Simulation summary

Calculations on a NdNi2Sb2(100) slab (space group #129) (4.4 Å film) with PBEsol+SOC yield a DOS within ~0.2 eV of EF of 1.304 states/eV per atom, a maximum atom-resolved spin moment of 3.043 Bohr magnetons and a max. abs. orbital moment on a single atom of 2.081 Bohr magnetons.
With HSE06 hybrid DFT, we obtain for a thin film exposing the (100) face of FePd2Cu (about 8 Å thick ({110} on the underlying tetragonal axes), with Ni for the outermost Cu) (remark: doubtful: the cells may be in different spin or electronic states, so their differences needn't come from the stated change) a DOS within ~0.2 eV of EF of 0.243 states/eV per atom, a DOS spin polarization near EF of -9.18 % and a maximum atom-resolved spin moment of 3.596 Bohr magnetons.
With GGA-PBEsol, we obtain for a Rh3BSn(101) slab (space group #127) (10.2 Å film) a DOS within ~0.2 eV of EF of 0.522 states/eV per atom.
Calculations on an Y5Ir4In(110) slab (space group #123) (9.4 Å film) with r²SCAN+SOC (remark: doubtful) yield a DOS within ~0.2 eV of EF of 0.613 states/eV per atom.